Computed values

formula & symmetry & system & theory & remark & result \\
\hline
C10H8BrN3O2 & P21/m & +2% biaxial strain in the (001) plane & rVV10 & doubtful: the k-points may have missed a band edge, or a crossing of bands & orientationally averaged effective hole mass (harmonic average) 5.150 m0 \\
Ti3VB4 & Cm & -0.75% uniaxial strain along [100] & r²SCAN & - & longest V bond length in the first coordination shell 2.514 Å; mean ε$_{trans}$ 0.142 % \\
Ca2Al3Ga5 & Amm2 & - & HSE12+SOC & doubtful: it includes the strain energy of another functional's geometry & energy relative to the C222 ordering 61.11 meV/atom \\
RuNi$_{2}$Cu$_{3}$ & Pm & - & r²SCAN & - & shortest Ni nearest-neighbour distance 2.473 Å; longest Ni bond length in the first coordination shell 2.579 Å \\